At the DFT-r2SCAN level, triclinic Y4Zr3O12 (P1) shows a ΔEf of -3.84 eV/atom.
At the DFT-r2SCAN level, rhombohedral NiRuF6 (R-3) shows a ΔEf of -2.09 eV/atom.
At the DFT-r2SCAN level, Ca2PO3N (Pnma) shows a ΔEf of -2.65 eV/atom.
According to r2SCANh, pseudocubic Si3P4 (P-43m) has a ΔEf of -0.14 eV/atom.
At the r2SCANh level, LiNbO3-type ZnSnO3 (R3c) shows a ΔEf of -1.75 eV/atom.
At the DFT-r2SCAN level, orthorhombic Y2Ni2In (Cmmm) shows a ΔEf of -0.54 eV/atom.
At the r2SCAN+rVV10 level, Ag3BiSe4 (C2/m) shows a ΔEf of -0.19 eV/atom.
According to r2SCAN+rVV10, trigonal LaNb7O19 (P321) has a ΔEf of -3.05 eV/atom.
At the DFT-r2SCAN level, BaPd2In3 (Cmcm) shows a ΔEf of -0.64 eV/atom.
According to r2SCAN+rVV10, monoclinic Tb3As2S (C2/m) has a ΔEf of -2.05 eV/atom.
At the r2SCAN+rVV10 level, 1T-GeTe2 (P-3m1) shows a ΔEf of 0.08 eV/atom.
At the DFT-HSE06 level, Mg4Mo2O9 (C2/c) shows a ΔEf of -2.38 eV/atom.
At the r2SCAN+rVV10 level, tetragonal BeCdSn2P4 (I-4) shows a ΔEf of -0.21 eV/atom.
According to DFT-r2SCAN, tetragonal Pd5Hg2In (I4/mmm) has a ΔEf of -0.35 eV/atom.
At the DFT-r2SCAN level, tetragonal Fe5Ni7 (P4/mmm) shows a ΔEf of -0.11 eV/atom.
According to DFT-HSE06, CdBe2Se3 (Cc) has a ΔEf of -0.83 eV/atom.
According to DFT-r2SCAN, B2 YCd (Pm-3m) has a ΔEf of -0.40 eV/atom.
According to DFT-r2SCAN, orthorhombic TbScS3 (Pnma) has a ΔEf of -2.31 eV/atom.
According to DFT-r2SCAN, cubic BaHg (Pm-3m) has a ΔEf of -0.59 eV/atom.
According to DFT-r2SCAN, orthorhombic Mn3Ru (Cmcm) has a ΔEf of -0.13 eV/atom.
At the r2SCAN0 level, orthorhombic CsZnGaF6 (Imma) shows a ΔEf of -3.02 eV/atom.
According to DFT-r2SCAN, ScCoSi (Pnma) has a ΔEf of -0.78 eV/atom.
At the DFT-r2SCAN level, orthorhombic Ag4Au5Ga2 (Pbam) shows a ΔEf of -0.10 eV/atom.
At the DFT-r2SCAN level, monoclinic Zr2V2C3 (C2/m) shows a ΔEf of -0.81 eV/atom.
According to DFT-r2SCAN, wurtz-stannite Cu2CdSiS4 has a ΔEf of -0.65 eV/atom.
According to r2SCAN+rVV10, monoclinic Ba2Zn2Sb3 (C2/m) has a ΔEf of -0.82 eV/atom.
According to DFT-r2SCAN, orthorhombic SrAg4Si2 (Cmmm) has a ΔEf of -0.19 eV/atom.
At the DFT-r2SCAN level, orthorhombic CaCu3Ga2 (Cmmm) shows a ΔEf of -0.29 eV/atom.
According to DFT-r2SCAN, weberite-type La3TaO7 (Cmcm) has a ΔEf of -3.65 eV/atom.
At the DFT-r2SCAN level, cubic Ti3TaC4 (Pm-3m) shows a ΔEf of -0.96 eV/atom.
At the DFT-r2SCAN level, Sr2ZnGe2O7 melilite shows a ΔEf of -2.39 eV/atom.
According to DFT-r2SCAN, monoclinic Li3Ni4CoO8 (C2/m) has a ΔEf of -1.50 eV/atom.